{"formula": "IGZO", "sg": "P2/m", "case": "Mg-F pair (Mg_Zn–Fᵢ), ordered-cation model, N↑ − N↓ equivalent to 2 μB at q = +1 and 1 μB at q = 0, q = 0 not in its lowest-energy configuration but a metastable one", "xc": "HSE06 hybrid DFT", "remark": "the same atoms are lower as another defect; the spin is unsure", "total mass-weighted distortion ΔQ (+1/0) [amu^½ Å]": 3.62, "maximum atomic displacement between charge states +1 and 0 [Å]": 0.22}
{"formula": "4H-silicon carbide", "sg": "P6₃mc", "case": "N-O pair (N_C–O_C), both defect sites at hexagonal (h) C positions, net magnetization 0 μB in charge state +3 and 1 μB in charge state +2", "xc": "HSE06 hybrid DFT", "remark": "the pair isn't bound at some charges", "total mass-weighted distortion ΔQ (+3/+2) [amu^½ Å]": 2.99, "maximum atomic displacement between charge states +3 and +2 [Å]": 0.59}
{"formula": "magnesium oxide", "case": "substitutional Re on the Mg site, total magnetic moment 2 μB for q = +1 and 1 μB for q = 0", "xc": "DD-r²SCAN", "total mass-weighted distortion ΔQ (+1/0) [amu^½ Å]": 1.10, "maximum atomic displacement between charge states +1 and 0 [Å]": 0.10}
{"formula": "hafnium silicate", "sg": "I4₁/amd", "case": "antisite Si on the Hf sublattice, total magnetic moment 1 μB for q = -1 and 0 μB for q = -2", "xc": "r2SCAN meta-GGA", "total mass-weighted distortion ΔQ (-1/-2) [amu^½ Å]": 2.37, "maximum atomic displacement between charge states -1 and -2 [Å]": 0.19}
{"formula": "gallium vacancy near the interface of Al₂O₃ with the As-terminated (001) surface of In₀.₅Ga₀.₅As", "case": "at 8.3 Å into In₀.₅Ga₀.₅As off interface 1, the As-terminated In₀.₅Ga₀.₅As (001) upper face bordering Al₂O₃, with bonds to 4 As", "xc": "HSE06 hybrid DFT", "remark": "one site in one model; one charge is only metastable; the defect moves or rebonds away from this site; not converged with the cell's size; this method missed its lab check; includes rebonding", "mass-weighted distortion ΔQ (+1/-3) [amu^½ Å]": 23.9}
{"formula": "nitrogen interstitial close to the amorphous HfO₂/amorphous InGaZn₄O₇ interface", "case": "0.6 Å into the amorphous HfO2 from interface 2, bonded to 3 O at charge +5, bonded to 1 Hf + 1 In + 1 O + 1 Zn at charge -1", "xc": "HSE06 hybrid DFT", "remark": "one site in one model; one charge is only metastable; includes a wider rearrangement of the stack; its depth differs with its charge; this method missed its lab check; includes rebonding", "mass-weighted distortion ΔQ (+2/+1) [amu^½ Å]": 22.1}
{"formula": "hexagonal La2O3", "sg": "P-3m1", "case": "C on O's site, net spin 2 μB at charge +2 and 1 μB at charge +1", "xc": "HISS", "remark": "one charge is never the lowest (negative U)", "total mass-weighted distortion ΔQ (+2/+1) [amu^½ Å]": 3.27, "maximum atomic displacement between charge states +2 and +1 [Å]": 0.28}
{"formula": "monoclinic HfO2", "sg": "P21/c", "case": "Ti on Hf's site next to interstitial H, net spin 0 μB at charge +1 and 1 μB at charge 0, in a metastable form at charge +1", "xc": "HSE06 hybrid DFT", "total mass-weighted distortion ΔQ (+1/0) [amu^½ Å]": 1.74, "maximum atomic displacement between charge states +1 and 0 [Å]": 0.14}